Calculated properties

| Crystal | Space group | Theory | Result |
|---|---|---|---|
| Tl3YBi2Se6 | C2/m, #12 | r²SCAN shifted to the HSE06 gap with spin–orbit coupling | refractive index n (λ → ∞) 3.75; electronic part of the relative permittivity (ε_el) 14.0; refractive index at 589 nm 4.68; long-wavelength birefringence 0.117; birefringence (λ = 589 nm) 0.393; E_onset (direct absorption, α = 1/μm) 1.26 eV |
| TiRhCuZn | I-4m2 | r²SCAN | reflectivity (450 nm) 53 %; reflectivity (550 nm) 53 %; reflectivity (633 nm) 56 %; reflectivity (650 nm) 56 % |